DFT results

B2H6 adsorbed on TiN(111), with a full layer of NH in the places of the next N, coverage 1.08 per nm², intact by r2SCAN+rVV10 (remark: not checked against measurements; an idealized termination) -> adsorption energy, defined as E(adsorbate/surface) − E(surface) − E(free adsorbate) -0.30 eV
monoclinic ZrO2 (P2_1/c), F replacing O, charge 0, spin 1/2, on the O site with 3 Zr at a mean 2.09 Å, about C1 symmetry, nucleus: Zr with 7 O at 2.03 to 2.29 Å, 3.95 Å from the atom with the most spin by r2SCAN on HSE06 geometries -> site spin magnetisation (Voronoi-cell integration) 0.032 electrons
gas-phase dissociative electron attachment e⁻ + BCl2(dmp) → BCl(dmp)⁻ (as loosely held pieces) + Cl, dmp: 3-dimethylaminopropyl by PBE0-D3(BJ)//ωB97X-D3(BJ) (remark: not checked against measurements) -> thermochemical onset at 0 K 5.54 eV
sinoite (Si2N2O), H at an interstitial site, charge 0, spin 1/2, about Cs symmetry, nucleus: Si with 1 O at 1.62 Å and 3 N at 1.72 to 1.73 Å, 2.87 Å from the atom with the most spin, mean of 2 alike by HSE06 (remark: this charge is never the stable one; the isotropic part lacks core polarization) -> ²⁹Si A-tensor principal component of least magnitude -0.76 MHz, ²⁹Si principal hyperfine coupling constant (intermediate in magnitude) -0.80 MHz, largest-magnitude principal value of the ²⁹Si hyperfine tensor -2.37 MHz